{"formula": "the reaction Ni(PF3)4* → Ni(PF3)3* + PF3* on Ni/Si-terminated NiSi(111) precovered with 3.9 CH3 per nm²", "case": "1.54 nm² cell", "xc": "r2SCAN+rVV10//rev-vdW-DF2", "remark": "the same calculation in rev-vdW-DF2 missed its lab check on clean surfaces' barriers; the barrier may be too high, as the path starts above the reactants' lowest state; the clean surface was searched harder than the layer", "energy of the transition state less that on the clean surface, both relative to the gas [eV]": 0.52}
{"formula": "Si_ad on Si-terminated C11b MoSi2(001)", "case": "ideal cut, lowest-energy termination", "xc": "DFT (PBEsol)", "remark": "not checked against measurements; this ideal face wouldn't be stable in equilibrium; may not be converged with the cell's size", "effective formation energy (against the bulk, stoichiometric crystal at 300 °C) [eV]": -0.42}
{"formula": "bare hexagonal La2O3(0001) surface", "case": "F atom (bonded to 3 La of the surface) of reacted HF (split into F (on La) and H (on O)), coverage 0.83 per nm²", "xc": "r2SCAN+rVV10", "remark": "other products may be lower", "shortest bond length F-La (to the surface) [Å]": 2.48, "longest bond length F-La (to the surface) [Å]": 2.92, "height above the adsorbate-free surface's top heavy atom [Å]": 0.9}
{"formula": "hydroxylated monoclinic HfO2(-111), with 2.3 terminal OH and 2.3 bridging OH per nm²", "case": "band of the skeletal bend at Mo bonded to five F and two O (mixed with the skeletal bend at Hf bonded to F and six O; the lower in wavenumber of 2 such; one mode per cell) at the reacting site after the step O-H* + MoF6 → O-MoF5* + HF, 1.3 nm² cell", "xc": "r2SCAN+rVV10", "remark": "such values missed their lab check in r2SCAN+rVV10; other bonds also changed, which the equation doesn't show; the product may have lower forms; less sure, as it couples to atoms that were held", "harmonic wavenumber [cm-1]": 318, "harmonic wavenumber with D in place of H [cm-1]": 319}
{"formula": "an extra Nb atom in amorphous Ni55W45", "case": "relaxed from the largest voids, mean over sites", "xc": "RPBE on r2SCAN geometries", "remark": "the same calculation in r2SCAN missed its lab check; a learned potential made the glass; other atoms move most in some hops; single hops understate the barrier to diffusion", "barrier of the easiest single hop [eV]": 2.47}
{"formula": "non-crystalline In–Ga–Zn oxide with [In]:[Ga]:[Zn] = 2:1:1", "case": "H on metal at an O vacancy holding one H (charge -1; with two electrons trapped on metals)", "xc": "DFT (r2SCAN)", "remark": "such values missed their lab check, which had only other elements; a learned potential made the glass; most sites may ionize in a larger cell; some sites aren't minima in HSE06; some sites include a lasting rearrangement of the glass; most sites are probably less stable than at charge +1", "size of the quadrupole coupling C_Q of ²H (mean over 34 sites) [MHz]": 0.059, "size of the quadrupole coupling C_Q of ²H (lowest of 34 sites) [MHz]": 0.025, "size of the quadrupole coupling C_Q of ²H (highest of 34 sites) [MHz]": 0.093, "scatter (1σ) of the size of the quadrupole coupling C_Q of ²H (over 34 sites) [MHz]": 0.018, "size of the quadrupole coupling C_Q of ²H (mean over the 3 sites where it's bonded to 1 In) [MHz]": 0.056, "size of the quadrupole coupling C_Q of ²H (mean over the 5 sites where it's bonded to 2 In) [MHz]": 0.052}
{"formula": "non-crystalline In–Ga–Zn oxide with [In]:[Ga]:[Zn] = 1:4:1", "case": "O atom (bonded to 3 Ga; 2.72 Å from the defect) at interstitial H (charge -1; as H on metal; nearest metals Zn at 1.6 Å, Ga at 1.8 Å, Ga at 2.4 Å, Ga at 2.8 Å and Ga at 2.9 Å)", "xc": "LAK on r2SCAN geometries", "remark": "such values missed their lab check; a learned potential made the glass; usually not the lowest form at this charge; includes a lasting rearrangement of the glass", "quadrupole coupling C_Q of ¹⁷O [MHz]": 4.68}
{"formula": "non-crystalline In–Ga–Zn oxide with [In]:[Ga]:[Zn] = 1:3:6", "case": "In atom (bonded to 5 O at 2.11 to 2.21 Å), defect-free, quenched sample 8", "xc": "LAK on r2SCAN geometries", "remark": "such values missed their lab check, which had only other elements; a learned potential made the glass", "quadrupole coupling C_Q of ¹¹⁵In [MHz]": 217}